- NiPtZr₂Ge₄ in Pm, monoclinic: HSE06 average DOS within approximately ±0.4 eV of the Fermi level 0.331 states/eV per atom
- GeSi5 in P63mc, neutral Si vacancy (site 3 of 5), 48-atom cell: HSE06 (remark: doubtful: the cell, or its vacuum, may be too small for this result) calculated largest energy gap near the Fermi level 0.791 eV, calculated HOMO-LUMO energy gap ΔEHL 0.791 eV
- MgCu2SnTe4 in P-42m, neutral Cu vacancy, 32-atom cell: r2SCAN average DOS within approximately ±0.4 eV of the Fermi level 0.399 states/eV per atom
- Al₁₁Cu (100) surface in C2/m, monoclinic, film thickness 21.7 Å: N12 work function 3.9 eV